First-principles data

Calculations on Na2Mg(H2P2O7)2·4H2O [P21/m] with r2SCAN+rVV10 yield an effective density of valence states at 300 K of 1.6e+21 per cm³ and a distance to the next valence band of 0.00 eV.

With DFT-r2SCAN, we obtain for Zr4Mo3 [P6/mmm, no. 191] a field gradient Vzz (Mo) of -7.03 ×10²¹ V/m², a field gradient's asymmetry (Mo) of 0.20, a quadrupole coupling size (Mo) of 3.74 MHz and a highest NQR line (Mo) of 1.11 MHz.